Simulation summary

1. YNiRuB₂ (I-4m2, no. 119): r2SCAN occupation n_2p per B atom 2.5, EF-referenced center of mass of the occupied B 2p partial DOS -3.65 eV
2. MnIr₂Ga₄ (R-3m, no. 166): r2SCAN occupation n_4p per Ga atom 2.2, EF-referenced center of mass of the occupied Ga 4p partial DOS -4.34 eV
3. praseodymium diphosphide (P2₁/c, no. 14): r2SCAN occupation n_5d per Pr atom 2.1, EF-referenced center of mass of the occupied Pr 5d partial DOS -3.06 eV, occupation n_3p per P atom 3.6, EF-referenced center of mass of the occupied P 3p partial DOS -3.19 eV
4. Y₅Al₃ (I4/mcm, no. 140): r2SCAN occupation n_4d per Y atom 1.9, EF-referenced center of mass of the occupied Y 4d partial DOS -1.38 eV, occupation n_3p per Al atom 2.6, EF-referenced center of mass of the occupied Al 3p partial DOS -1.52 eV